Within rev-vdW-DF2, alpha-NaN₃ (pressure: 4.5 GPa) is found to have a directional harmonic mean hole mass ⟨1/mh*⟩⁻¹ of 2.290 m_e.
Within DFT (LDA), H2TaNbO6 (space group R-3) is found to have a directional harmonic mean hole mass ⟨1/mh*⟩⁻¹ of 0.710 m_e.
MgB2Cl8 (space group P-3m1) was studied in PBEsol+D3 (remark: doubtful), where its directional harmonic mean hole mass ⟨1/mh*⟩⁻¹ equals 2.741 m_e.
ordered Al₀.₆Ga₀.₄N (space group No. 166) was studied in DFT-PBE, where its directional harmonic mean hole mass ⟨1/mh*⟩⁻¹ equals 1.221 m_e.
Within rSCAN, ordered In₀.₅Ga₀.₅AlO₃ (space group No. 146) (pressure: 5 GPa) (remark: doubtful) is found to have a directional harmonic mean hole mass ⟨1/mh*⟩⁻¹ of 1.823 m_e.
Within DFT-PBE, inverse spinel MgGa₂O₄ (space group No. 74) (ε_[010] = -0.8%, uniaxial) (remark: doubtful) is found to have a directional harmonic mean hole mass ⟨1/mh*⟩⁻¹ of 0.860 m_e.
Within DFT (r2SCAN), ordered MgS₀.₈Se₀.₂ (space group No. 44) is found to have a directional harmonic mean hole mass ⟨1/mh*⟩⁻¹ of 0.843 m_e.
Within DFT-PBEsol, Ag₃VO₄ (space group No. 2) (+2% biaxial strain parallel to (001)) (remark: doubtful: it relaxed to a cell whose proportions differ from the given one's by over 8%) is found to have a directional harmonic mean hole mass ⟨1/mh*⟩⁻¹ of 1.114 m_e, a strain energy per atom of 1.460 meV per atom and an average in-plane stress (σxx + σyy)/2 (tensile > 0) of 1.030 GPa.
Within DFT-PBEsol, ordered In₀.₅Al₀.₅N (space group No. 156) is found to have a directional harmonic mean hole mass ⟨1/mh*⟩⁻¹ of 0.408 m_e.
Within RPBE, cubic CsSnCl₃ (space group No. 221) is found to have a directional harmonic mean hole mass ⟨1/mh*⟩⁻¹ of 0.155 m_e, a Voigt–Reuss–Hill shear modulus of 9.31 GPa, an E_Hill of 24.07 GPa, a second-order elastic constant C11 of 40.01 GPa and a second-order elastic constant C12 of 9.04 GPa.
ordered SnPbS₀.₅Se₁.₅ (space group No. 6) was studied in DFT (LDA), where its directional harmonic mean hole mass ⟨1/mh*⟩⁻¹ equals 0.359 m_e.
Within rev-vdW-DF2, AlB2N3 (space group Amm2) (remark: doubtful) is found to have a directional harmonic mean hole mass ⟨1/mh*⟩⁻¹ of 1.071 m_e.
MgBi₂TiO₆ (space group No. 146) (-0.8% biaxial strain parallel to (0001)) was studied in RPBE (remark: doubtful), where its directional harmonic mean hole mass ⟨1/mh*⟩⁻¹ equals 2.299 m_e.
AlTaO4 (space group P-4m2) (at 16 GPa) was studied in AM05 (remark: doubtful), where its directional harmonic mean hole mass ⟨1/mh*⟩⁻¹ equals 1.101 m_e.
ordered Sn₀.₅Si₀.₅AlO₃ (space group No. 146) was studied in vdW-DF-cx, where its directional harmonic mean hole mass ⟨1/mh*⟩⁻¹ equals 1.765 m_e.
WAs2O7 (space group P21/c) (+1.6% biaxial strain in the (010) plane) was studied in DFT-PBE (remark: doubtful), where its directional harmonic mean hole mass ⟨1/mh*⟩⁻¹ equals 2.280 m_e.
ordered In₀.₂₅Ga₀.₅Al₀.₂₅As (space group No. 115) was studied in DFT (r2SCAN), where its directional harmonic mean hole mass ⟨1/mh*⟩⁻¹ equals 0.136 m_e.
YIn₂AlO₆ (space group No. 146) (uniaxial ε_[0001] = +1.6%, ε⊥ = 0) was studied in DFT-PBEsol, where its directional harmonic mean hole mass ⟨1/mh*⟩⁻¹ equals 2.248 m_e, its strain energy per atom equals 1.946 meV per atom and its axial stress under uniaxial loading (tensile positive) equals 3.777 GPa.
BaCaTi2O6 (space group P4/mmm) (+2% uniaxial strain along [001]) was studied in DFT-PBEsol (remark: doubtful), where its directional harmonic mean hole mass ⟨1/mh*⟩⁻¹ equals 1.177 m_e.
Within optB88-vdW, Sr2HfSnO6 (space group C2/m) (at 4.5 GPa) (remark: doubtful) is found to have a directional harmonic mean hole mass ⟨1/mh*⟩⁻¹ of 2.208 m_e.
Within PBE+D3(BJ), In₂GeSiO₇ (space group No. 8) (uniaxial ε_[100] = +1.5%, ε⊥ = 0) (remark: doubtful) is found to have a directional harmonic mean hole mass ⟨1/mh*⟩⁻¹ of 1.658 m_e.
Mg₃Ti₂O₇ (space group No. 36) (-1.2% biaxial strain parallel to (001)) was studied in DFT-PBEsol, where its directional harmonic mean hole mass ⟨1/mh*⟩⁻¹ equals 0.976 m_e, its strain energy per atom equals 2.968 meV per atom and its average in-plane stress (σxx + σyy)/2 (tensile > 0) equals -3.691 GPa.
Within DFT-PBEsol, KNiPS4 (space group P42/mnm) (+3% biaxial strain in the (001) plane) (remark: doubtful) is found to have a directional harmonic mean hole mass ⟨1/mh*⟩⁻¹ of 4.524 m_e.
Within DFT-PBEsol, YSc2InN4 (space group Pmm2) (+2% biaxial strain in the (001) plane, other dimensions held) is found to have a directional harmonic mean hole mass ⟨1/mh*⟩⁻¹ of 0.371 m_e, a strain energy per atom of 13.22 meV per atom and an average in-plane stress (σxx + σyy)/2 (tensile > 0) of 8.515 GPa.